DFT-PBE predicts that hexagonal Ti₂LiB₆ (P6/mmm, #191) has a volume of 9 Å³/atom.

r2SCAN+U predicts that rhombohedral sodium hexafluorochromate(III) (R-3, #148) has a formation energy of -3.1 eV/atom.

DFT-r2SCAN predicts that Ni3Sn2 (Pnma) has a density of 9.25 g/cm³, an energy above competing phases of -28 meV/atom, a cohesive energy of 4.31 eV/atom and a states at Fermi level of 0.58 per eV per atom.

r2SCAN+rVV10 gives monoclinic RuAgF₇ (C2/c, #15) a largest atomic moment of 1.56 μB, a magnetisation of 0.00 T and a lead of parallel spins over the best other order of -65 meV per magnetic atom.

DFT-r2SCAN gives monoclinic Zr₅S₉F₂ (C2/m, #12) a magnetic moment of 0.0 μB/atom.

DFT-HSE06 gives orthorhombic Be₁₁SiB₂C₄ (Pmmn, #59) a calculated band gap of 0.7 eV.

DFT-r2SCAN predicts that Na2GeIrO6 (P21/c) has a largest atomic moment of 1.01 μB, a magnetisation of 0.00 T and a lead of parallel spins over the best other order of -92.9 meV per magnetic atom.

r2SCAN+U gives tetragonal Fe₂Rb₇F₁₁ (I4/mmm, #139) a largest atomic moment of 3.45 μB, a magnetisation of 0.00 T and a lead of parallel spins over the best other order of -28 meV per magnetic atom.